{"formula": "Pd2Te3", "sg": "R-3m", "case": "neutral Pd vacancy, 35-atom cell, Te-rich", "xc": "DFT (PBEsol)", "defect formation energy [eV]": 0.0}
{"formula": "tetragonal Ni9Si2Sb", "sg": "P4/mmm", "xc": "DFT (r2SCAN)", "formation energy per atom [eV per atom]": -0.3}
{"formula": "hexagonal PdBaP", "sg": "P-6m2", "case": "(11-20)-oriented surface, 10.4 Å film", "xc": "r²SCAN+SOC", "density of states N(E) averaged over approximately EF ± 0.2 eV [states/eV per atom]": 0.746}
{"formula": "monoclinic ordered Mg0.25Cd0.375Zn0.375S", "sg": "Pm", "xc": "TM", "theoretical largest Eg near the Fermi energy [eV]": 1.879, "theoretical energy gap between occupied and unoccupied states [eV]": 1.879}
{"formula": "cubic Sn4Pt3U3", "sg": "I-43d", "case": "Au_{Pt} defect, 8.33% Au", "xc": "DFT (PBEsol)", "remark": "not the ground state", "density of states N(E) averaged over approximately EF ± 0.4 eV [states/eV per atom]": 2.084, "spin polarization near the Fermi level [%]": 47.56, "total spin magnetic moment of the cell [Bohr magnetons]": 10.18, "maximum site-projected spin moment [Bohr magnetons]": 1.220}
{"formula": "hexagonal SnRh", "sg": "P6_3/mmc", "case": "(11-20)-oriented surface, 7.8 Å film", "xc": "hybrid DFT (HSE06)", "theoretical VBM–CBM gap [eV]": 0.0}
{"formula": "InAl3As2Sb2", "sg": "R3m", "case": "(11-20) surface, 10.6 Å film", "xc": "DFT (LDA)", "E_vac − E_CBM [eV]": 4.4}
{"formula": "trigonal Al6Cu2CoRh", "sg": "P3m1", "xc": "WC", "density of states N(E) averaged over approximately EF ± 0.4 eV [states/eV per atom]": 0.344}
{"formula": "orthorhombic Ti5GeSi2", "sg": "Fmmm", "case": "N_{i}⁰ defect, 32-atom cell", "xc": "DFT (r2SCAN)", "largest atomic shift in the host crystal [angstrom]": 0.136}
{"formula": "monoclinic GaHfF5", "sg": "C2/c", "xc": "DD-RSH-CAM", "theoretical largest Eg near the Fermi energy [eV]": 7.076, "theoretical energy gap between occupied and unoccupied states [eV]": 7.076}
{"formula": "orthorhombic PdV4", "sg": "Fmmm", "xc": "DFT (PBEsol)", "formation energy per atom [eV per atom]": -0.1}
{"formula": "monoclinic TaCu2TlS4", "sg": "Pm", "case": "Sb_{Ta} defect, 1 in 4", "xc": "hybrid DFT (HSE06)", "theoretical largest Eg near the Fermi energy [eV]": 2.185, "theoretical energy gap between occupied and unoccupied states [eV]": 2.185}
{"formula": "Ni3Pt", "sg": "P63/mmc", "xc": "PBEsol+DMFT", "theoretical VBM–CBM gap [eV]": 0.0}
{"formula": "Cu7Ag", "case": "(100) film, about 7 Å thick", "xc": "DFT (PBEsol)", "remark": "doubtful", "E_vac − EF [eV]": 4.6}
{"formula": "orthorhombic RbO4Br", "sg": "Pnma", "case": "V_{O}⁰ defect (site 1 of 3), 48-atom cell, from the pure elements", "xc": "hybrid DFT (HSE06)", "defect formation energy [eV]": -0.6}
{"formula": "CaPtSn", "sg": "P31m", "case": "As substituting for Sn, 1 in 9", "xc": "HSE03", "density of states N(E) averaged over approximately EF ± 0.4 eV [states/eV per atom]": 0.388}
{"formula": "EuZnSbF", "case": "(100) film, about 8 Å thick, with Bi for the outermost Sb", "xc": "DFT (r2SCAN)", "ionization energy [eV]": 3.0}
{"formula": "Ga2Al", "sg": "P4/mmm", "case": "neutral Ga vacancy, 54-atom cell, Ga-rich", "xc": "r²SCAN+SOC", "remark": "doubtful: it includes the strain energy of another functional's geometry", "defect formation energy [eV]": 0.4}
{"formula": "rhombohedral RuLiO3", "sg": "R3c", "xc": "DFT (PBEsol)", "bulk modulus K [GPa]": 164}
{"formula": "tetragonal WTl2Br6", "sg": "I4/m", "case": "(101)-oriented surface, 17.6 Å film", "xc": "BEEF-vdW", "density of states N(E) averaged over approximately EF ± 0.2 eV [states/eV per atom]": 1.264}
{"formula": "orthorhombic TaRb2CsS2Se2", "sg": "Fmm2", "xc": "DFT (r2SCAN)", "hole conductivity effective mass (directional harmonic mean) [m0]": 1.609, "GH [GPa]": 7.35, "modulus of elasticity (Hill average) [GPa]": 19.12, "energy relative to the composition-weighted average of Rb3TaS2Se2 and Cs3TaS2Se2 in their Fmm2 forms [meV/atom]": -6.871, "VRH Poisson's ratio": 0.301, "longitudinal wave velocity of the polycrystalline aggregate [km s⁻¹]": 2.527}
{"formula": "monoclinic In2CuAgSe2Te2", "sg": "C2", "case": "Se_{i}⁰ defect, 32-atom cell", "xc": "DFT (r2SCAN)", "largest atomic shift in the host crystal [angstrom]": 1.329}
{"formula": "trigonal CoOsBaO6", "sg": "P312", "case": "V_{O}⁰ defect, 27-atom cell", "xc": "hybrid DFT (HSE06)", "remark": "doubtful", "theoretical largest Eg near the Fermi energy [eV]": 1.293, "theoretical energy gap between occupied and unoccupied states [eV]": 1.293, "total spin magnetic moment of the cell [Bohr magnetons]": 1, "maximum site-projected spin moment [Bohr magnetons]": 1.014}
{"formula": "hexagonal Al3MnY3Ge2", "sg": "P-62m", "case": "(10-10)-oriented surface, 11.9 Å film", "xc": "DFT (PBEsol)", "remark": "not the ground state", "surface energy [J/m²]": 1.4}
{"formula": "cubic Fe2MnGe", "sg": "F-43m", "xc": "DFT (r2SCAN)", "remark": "doubtful", "lowest optical-branch frequency at the BZ center (negative for an imaginary mode) [cm⁻¹]": 189.3}
{"formula": "cubic In7Pd3", "sg": "Im-3m", "xc": "AM05", "density of states N(E) averaged over approximately EF ± 0.4 eV [states/eV per atom]": 0.253}
{"formula": "tetragonal Rh2CaGeP", "sg": "I4mm", "case": "(100)-oriented surface, 8.0 Å film", "xc": "SevenNet-0 (machine-learned potential)", "surface energy [J/m²]": 1.0}
{"formula": "tetragonal Cu2LaGeSi", "sg": "I4mm", "xc": "r²SCAN+rVV10", "density of states N(E) averaged over approximately EF ± 0.4 eV [states/eV per atom]": 0.269}
{"formula": "hexagonal scandium arsenide (ScAs)", "sg": "P6_3/mmc", "case": "Mg_{Sc} defect, 1 in 16", "xc": "MACE-MPA-0 (machine-learned potential)", "substitution energy [eV]": 2.0}
{"formula": "Sr2PdGe2", "sg": "C2/m", "case": "neutral Ge vacancy (3-fold site), 30-atom cell", "xc": "DFT (r2SCAN)", "average outward displacement of the defect's nearest neighbors [angstrom]": 0.185, "largest atomic shift in the host crystal [angstrom]": 0.293}
{"formula": "orthorhombic ordered BaAg2Ga1.5Al0.5", "sg": "C222", "case": "Cd_{Ag} defect (site 1 of 3), 1 in 12", "xc": "hybrid DFT (HSE06)", "remark": "doubtful: the cells may differ in a second way, such as a distortion that only some of them made, so their differences needn't come from the stated change", "substitution energy [eV]": -0.3}
{"formula": "D022 Pd3V", "sg": "I4/mmm", "case": "Au_{Pd} defect (site 1 of 2), 1 in 24", "xc": "DFT (r2SCAN)", "remark": "doubtful: it includes the strain energy of another functional's geometry", "substitution energy [eV]": 0.0}